At the PBE level, B2OPd2 (001) (I4/mmm) shows an E_vac − EF of 7.14 eV. At the r2SCAN level, La3Tl5 (112) (Cmcm) shows an E_vac − EF of 3.52 eV. At the r2SCAN+rVV10 level, La3Sb5Ti (10-10) (P6_3/mcm) shows an E_vac − EF of 3.32 eV. At the r2SCAN level, AlSc2Si2 (100) (P4/mbm) shows an E_vac − EF of 4.27 eV. As measured, NTa (phase not stated) has a work function of 4.3 eV (film, approximate, gate metal). At the r2SCAN+rVV10 level, NTa (10-11) (P-62m) shows an E_vac − EF of 4.10 eV. At the r2SCAN+rVV10 level, NiS2 (110) (Fd-3m) (no spin) shows an E_vac − EF of 5.02 eV. At the PBE level, the (211) surface of NbTc (Pm-3m) shows an E_vac − EF of 3.84 eV. At the r2SCAN+rVV10 level, Rh2Y3 (10-11) (R-3) shows an E_vac − EF of 3.13 eV. According to r2SCAN, Ru3Ta6Y (001) (P4/mmm) has an E_vac − EF of 2.39 eV. At the PBE level, the (001) surface of KRu2P2 (I4/mmm) shows an E_vac − EF of 1.32 eV. According to PBE, the (001) surface of ReIr2 (I4/mmm) has an E_vac − EF of 4.98 eV. According to PBE, beta-Ge2Mo (001) has an E_vac − EF of 4.37 eV. At the r2SCAN level, Ni2Si2Tb (112) (I4/mmm) (no spin) shows an E_vac − EF of 4.30 eV. At the r2SCAN level, Cu3Au-type HfPt3 (111) shows an E_vac − EF of 5.16 eV. At the r2SCAN level, the (001) surface of ZrGa2 (I41/amd) shows an E_vac − EF of 3.90 eV. At the r2SCAN level, BaMg2Pt2 (101) (I4/mmm) shows an E_vac − EF of 2.26 eV.